{"compound": "PbBi3O7", "space_group": "No. 20", "method": "PBEsol", "remark": "doubtful: the average over energy may be far from the value at the Fermi level itself, and can even change the other way", "electronic DOS in a window of about ±0.4 eV centered on the Fermi energy [states/eV per atom]": 0.304}
{"compound": "TiNb11", "space_group": "Cmmm", "system": "-2% uniaxial strain along [100]", "method": "PBEsol", "electronic DOS in a window of about ±0.4 eV centered on the Fermi energy [states/eV per atom]": 1.431}
{"compound": "CaCrCoC2", "space_group": "No. 119", "system": "collinear up-up-down state", "method": "LDA", "electronic DOS in a window of about ±0.4 eV centered on the Fermi energy [states/eV per atom]": 0.696}
{"compound": "Zr5S8", "space_group": "No. 166", "method": "LDA", "electronic DOS in a window of about ±0.4 eV centered on the Fermi energy [states/eV per atom]": 0.390}